AlRu2Ce2 (space group Cmce)
functional: r2SCAN
volume magnetization μ0M: 0.049 T
DOS spin polarization at EF: 2 %

ZrSrK2Te4 (space group P2/m)
functional: HSE06
calculated electronic band gap: 0.8 eV

SnNiCu2 (space group Pmmn)
functional: r2SCAN
imaginary part of the dielectric constant due to interband transitions at 0.5 eV: 51
imaginary part of the dielectric constant due to interband transitions at 0.75 eV: 41
imaginary part of the dielectric constant due to interband transitions at 1 eV: 21
imaginary part of the dielectric constant due to interband transitions at 1.25 eV: 14
imaginary part of the dielectric constant due to interband transitions at 1.5 eV: 12
imaginary part of the dielectric constant due to interband transitions at 2 eV: 9.9

InRu6Zr5 (space group Immm)
functional: r2SCAN
calculated electronic band gap: 0.0 eV

MgAu8Al2 (space group C2/m)
functional: r2SCAN
Au 5d PDOS at EF (states/eV/Au atom): 0.060
Al 3p PDOS at EF (states/eV/Al atom): 0.30

ZrMnCl6 (space group R-3)
functional: r2SCAN+U+rVV10
effective mass of electrons: 3.70 m0

AuSc2C (space group P63/mmc)
functional: r2SCAN
V/N: 17 Å^3/atom

PaSr2Rb3Te6 (space group C2/m)
functional: r2SCAN shifted to the HSE06 gap with spin–orbit coupling
n(589 nm, E ⊥ ab): 2.49
n (E ∥ b, λ = 589 nm): 2.66
refractive index along the a axis at 589 nm: 2.66

PaMnO5 (space group C2/c)
functional: r2SCAN
ΔEf: -2.6 eV per atom

Ni2AuGa2 (space group P4/mbm)
functional: r2SCAN
imaginary part of the dielectric constant due to interband transitions at 0.5 eV: 35
imaginary part of the dielectric constant due to interband transitions at 0.75 eV: 31
imaginary part of the dielectric constant due to interband transitions at 1 eV: 28
imaginary part of the dielectric constant due to interband transitions at 1.25 eV: 19
imaginary part of the dielectric constant due to interband transitions at 1.5 eV: 15
imaginary part of the dielectric constant due to interband transitions at 2 eV: 20

Al8Si (space group I4/mmm)
functional: r2SCAN
modulus of elasticity in shear: 37.5 GPa
Young modulus: 99.3 GPa
lateral contraction ratio ν: 0.32
theoretical density: 2.88 g/cc
K: 93.4 GPa
universal elastic anisotropy index: 0.11

V3FeZn2O8 (space group R-3m)
functional: r2SCAN+U
opposite-spin valence band edge below the VBM: 1.34 eV
spin splitting between the conduction band edges: 0.91 eV

OsRuGd2P2O2 (space group P-4m2)
functional: r2SCAN
density of states at the Fermi level: 0.23 per eV per atom

Ni2HfLa (space group P4/mmm)
functional: r2SCAN
CIELAB lightness: 76
redness (a*): 2
CIE b*: 2
C* value in CIELAB color space: 3

SrAs (space group Pbca)
functional: HSE06
calculated electronic band gap: 1.2 eV

Cr2SiB2 (space group Cmmm)
functional: r2SCAN
imaginary part of the dielectric constant due to interband transitions at 3 eV: 12
imaginary part of the dielectric constant due to interband transitions at 5 eV: 9.9

Au2Ca (space group P6/mmm)
functional: r2SCAN
mean Bader charge on calcium atoms: 1.47 e
mean Bader charge on gold atoms: -0.73 e

SnAcRbSe3 (space group P21/m)
functional: r2SCAN+rVV10
Bader volume averaged over Rb sites: 29.7 Å³
Bader volume averaged over Ac sites: 26.2 Å³
Bader volume averaged over Sn sites: 26.3 Å³
Bader volume averaged over Se sites: 42.2 Å³

Mg4LaSr (space group F-43m)
functional: r2SCAN
remark: metallic, and in good metals electrons carry most of the heat
electronic thermal conductivity κe at room temperature estimated using the Wiedemann-Franz law: 19 W/mK
ratio of bulk modulus to shear modulus: 1.56
longitudinal wave speed cL: 4.47 km/s
sound velocity vT (shear mode): 2.63 km/s
vm: 2.91 km/s
characteristic Debye temperature Θ: 280 K
theoretical minimum κL: 0.56 W/mK

Na2AsS2 (space group C2/m)
functional: r2SCAN
CIELAB lightness: 58
redness (a*): 16
CIE b*: 22
C* value in CIELAB color space: 27

P-MoCu2S4
functional: r2SCAN+rVV10
Cu 3d orbital occupancy per atom: 9.6
centre of gravity of the occupied Cu 3d states with respect to the top of the valence band: -2.61 eV
Mo 4d orbital occupancy per atom: 5.1
S 3p orbital occupancy per atom: 4.5
centre of gravity of the occupied S 3p states with respect to the top of the valence band: -3.26 eV

Bi3O7P (space group C2/m)
functional: r2SCAN shifted to the HSE06 gap
long-wavelength refractive index: 2.16
optical permittivity ε_opt: 4.69
real refractive index (589 nm): 2.23
optical anisotropy Δn in the long-wavelength limit: 0.066
birefringence at a wavelength of 589 nm: 0.068
Abbe number: 24

CaGaSbO5 (space group C2/c)
functional: r2SCAN shifted to the HSE06 gap
absorption threshold for vertical transitions at α = 1 μm⁻¹: 4.82 eV
calculated absorption onset energy minus bandgap: 0.47 eV
absorption threshold for vertical transitions at α = 10 μm⁻¹: 5.46 eV
optical absorption coefficient for vertical transitions at a wavelength of 589 nm: 0.00 per μm
theoretical maximum power conversion efficiency of a 0.5 μm thick solar cell from direct absorption: 0.0 %

AlHf4AsN2 (space group P-6m2)
functional: r2SCAN
EFG tensor eigenvalue Vzz for Al: -4.82 ×10²¹ V/m²
ηQ(Al): 0.00
abs(CQ) for Al: 17.1 MHz
position of the highest-frequency peak in the aluminum NQR spectrum: 5.13 MHz
EFG tensor eigenvalue Vzz for As: 2.21 ×10²¹ V/m²
ηQ(As): 0.00